Calculated properties

| Crystal | Space group | Case | Functional | Remark | Result |
|---|---|---|---|---|---|
| EuRhAl4Ge2 | P4/mmm | - | DFT-r2SCAN | - | density of states within about 0.4 eV of the Fermi energy 0.492 states/eV per atom; spin polarization near EF 58.84 %; max. atomic spin moment ms 6.490 μB |
| HfNb2AlC2 | P63/mmc | - | DFT-HSE06 | - | density of states within about 0.4 eV of the Fermi energy 0.250 states/eV per atom |
| Ti6Rh8NiPd | I4/mmm | - | WC | doubtful: the average over energy may be far from the value at the Fermi level itself, and can even change the other way | density of states within about 0.4 eV of the Fermi energy 0.779 states/eV per atom |
| gamma-molybdenum monocarbide | P-6m2 | B-for-C substitution, substitution level 1/18 | optB88-vdW | - | density of states within about 0.4 eV of the Fermi energy 0.275 states/eV per atom |